Compound; Case; Functional; Remark; Result
HN(CH3)2 adsorbed on Si-terminated tetragonal WSi2(112); -; optB88-vdW//rev-vdW-DF2; the same calculation in rev-vdW-DF2 missed its lab check; "chemisorption or physisorption energy (negative if bound) -1.45 eV; formation energy taking CH₄(g), NH₃(g) and H₂(g) as reference states 0.43 eV"
HF adsorbed on H-terminated Si(111), with one H on each top Si atom; molecularly adsorbed at 0.87 per nm²; ωB97M-V//r²SCAN+rVV10; not checked against measurements; E_slab+ads − E_slab − E_ads,free -0.11 eV